Computed values

1. PdNi2 (P-3m1): EAM (force field) V/N 12.5 A^3/atom